Calculated properties

cadmium(II) telluride, Pd_Cd
functional: r2SCAN+rVV10 with HSE06 band edges
remark: a charge may not be stable
lower limit of the stable charge states: -2 e

Ge₄Se₃S in P1̄, Mgᵢ, chemically ordered alloy
functional: r2SCAN+rVV10 with HSE06 band edges
remark: a further charge may be stable; a lower state may be missing; the guest may have taken a host atom's site
lower limit of the stable charge states: 0.00 e

rhombohedral lanthanum aluminium oxide in R3̄c, Ru_La
functional: r2SCAN with HSE06 band edges
remark: a further charge may be stable; a charge may not be stable
lower limit of the stable charge states: -3 e

polar orthorhombic zirconium(IV) oxide, Coᵢ
functional: DD-RSH-CAM
remark: a lower state may be missing; a charge may not be stable; a further charge may be stable; this method missed its lab check
lower limit of the stable charge states: -3 e

cubic dysprosium oxide, Dy-site In, on the 8a site with 6 O neighbours at a mean 2.28 Å
functional: hybrid DFT (HSE06)
remark: a further charge may be stable
lower limit of the stable charge states: -2 e

stibnite diantimony trisulfide in Pnma, Fᵢ
functional: hybrid DFT (HSE06)
remark: a lower state may be missing; this method missed its lab check
lower limit of the stable charge states: -1 e

alpha-quartz germanium(IV) oxide, Mn_Ge
functional: hybrid DFT (HSE06)
remark: a charge may not be stable; this method missed its lab check
lower limit of the stable charge states: -2 e

Al2SbAs in P-4m2, H on As's site, an ordered alloy
functional: DD-RSH-CAM
remark: a charge may not be stable; a further charge may be stable
lower limit of the stable charge states: -2 e

c-boron nitride, Ptᵢ
functional: DD-RSH-CAM
remark: a lower state may be missing; the guest may have taken a host atom's site; a further charge may be stable; this method missed its lab check
lower limit of the stable charge states: -1 e

hafnon (hafnium(IV) silicate), Ta_Si
functional: DD-RSH-CAM
remark: a further charge may be stable; the carriers may be the host's own; a charge may not be stable; this method missed its lab check
lower limit of the stable charge states: -5 e

GeAsSe in Pnna, Bᵢ
functional: hybrid DFT (HSE06)
remark: a lower state may be missing; a charge may not be stable; a further charge may be stable; this method missed its lab check
lower limit of the stable charge states: -3 e

cubic scandium sesquioxide in Ia3̄, Pt_Sc, 24d Wyckoff site with 6 oxygen neighbors, average site–O distance 2.12 Å
functional: DD-RSH-CAM
remark: a further charge may be stable
lower limit of the stable charge states: -3 e

Al₇BN₈ in Cm, Cr_Al, chemically ordered alloy, 4b site, 4 N neighbors, mean bond length 1.90 Å
functional: DD-RSH-CAM
remark: a charge may not be stable; the carriers may be the host's own; this method missed its lab check
lower limit of the stable charge states: -3 e

InAl3P4 in P-43m, interstitial Cr, an ordered alloy
functional: hybrid DFT (HSE06)
remark: a lower state may be missing; this method missed its lab check
lower limit of the stable charge states: 0.00 e

AlGa₃P₄ in P4̄3m, F_P, chemically ordered alloy
functional: r2SCAN with HSE06 band edges
remark: a charge may not be stable; a further charge may be stable
lower limit of the stable charge states: -2 e

monoclinic As2Se3 in P21/c, Cd on As's site, on the 4e site with 3 Se neighbours at a mean 2.42 Å
functional: hybrid DFT (HSE06)
remark: not checked against measurements
lower limit of the stable charge states: -1 e